Simulation summary

formula	system	theory	remark	net GPC (Al, 400 °C) [atoms/nm²]	net GPC (Ru, 400 °C) [atoms/nm²]
AB-type thermal ALD process for RuAl (A = Ru(acac)3, B = Al(CH3)3) on RuAl(100) with Al termination	doses: 10 Pa for 2 s then 100 Pa for 10 s, with 5 s purges, acac: acetylacetonate	a mean-field microkinetic model on RPBE//rev-vdW-DF2 (worse than guessing on published processes)	this model missed its lab check; the model has no sink for the precursor's carbon, so any that stays limits growth; saturation is unsure, as dense layers rebuild the surface; no growth of RuAl; that may be false, as this functional puts deposition too far uphill; the co-reactant alone keeps depositing its own metal; not yet steady	0.12	0.00